crystal & space group & case & functional & remark & result \\
\hline
Sr2MgIn2 & P4/mbm & Zn substituting for In, 1 in 12 & HSE06 & doubtful & substitution energy 0.6 eV \\
Pb₃Se₁₂SrZr₄ & Pm, monoclinic & - & r2SCAN & - & volume 27 Å³/atom \\
δ-NW & - & F_N defect, 5.56% F doping & r2SCAN & doubtful: the result may have an error that comes from the set-up or the analysis & mean distance from the doped site to its 6 nearest neighbours 2.381 Å \\
CuIr₄ & I4/m, tetragonal & (101) surface, film thickness 6.4 Å & HSE06 & doubtful: it includes the strain energy of another functional's geometry & surface energy 3.0 J/m2 \\